DFT results

r2SCAN ΔSCF run on W(110)/monoclinic HfO₂(010)/W(110) stack, Hf atom (bonded to 5 O at 2.08 to 2.17 Å and 1 W at 3.18 Å; 4.3 Å from the defect's centre; 3.0 Å into the monoclinic HfO2(010) from the electrode's outer plane) at C on O's site (1.4 Å outside the electrode's outer plane) in a stack (remark: atoms' shifts narrowly missed their lab check; one small model of the interface; atoms move off their sites; a final state screened by an electron from the metal, up to 1 eV under the poorly screened one; the oxide's binding energies are probably too high) finished: ΔEB(Hf 4f) relative to HfF₄ vapor (solid referred to the Fermi level, vapor to the vacuum level) = -8.86 eV